First-principles data

formula, symmetry, case, functional, remark, substitution energy [eV]
chalcopyrite AgGaS2, -, "Nb_Ag, site fraction 1/8", MACE-MPA-0 (machine-learned potential), -, 1.29
Hg2GeSe4, "I-4, no. 82", "Li_Hg (site 2 of 2), site fraction 1/10", r2SCAN, -, -0.86
La2Rh4Ge3Si, P-4m2, "Ag substituting for Rh (site 1 of 3), 1 in 16", PBEsol, -, 1.50
Pt2AgB, "P2_1/m, no. 11", "Pb_Ag, site fraction 1/8", PET-OMAD-S (machine-learned potential), -, 0.61
Nb3Te4, P63/m, "Mg substituting for Nb, 1 in 18", PBEsol, -, 0.48
Ge6Si3C, "I-4m2, no. 119", "B_C, site fraction 1/5", SevenNet-l3i5 (machine-learned potential), -, -1.27
TaMoS3Se, "R3m, no. 160", "Br_Se, site fraction 1/4", OFR2, doubtful: it includes the strain energy of another functional's geometry, 0.50
Ti4CrCN4, "R3m, no. 160", "Pb_Ti (site 2 of 4), site fraction 1/16", r2SCAN+rVV10, doubtful: it includes the strain energy of another functional's geometry, 9.63
In5Ga3Se8, Pm, "I substituting for Se (site 8 of 8), 1 in 16", r2SCAN+D3(BJ), -, 1.32
MgZn3STe3, Amm2, "Br substituting for S, 1 in 4", PBEsol, -, 0.61
weberite-type Ag2Te2O7, -, "vanadium substituting for Te (site 2 of 2), site fraction 1/8", PET-OMAD-S (machine-learned potential), -, -5.36
Hg3Se2Te, "Cc, no. 9", "Cl_Te, site fraction 1/6", r2SCAN, -, -0.37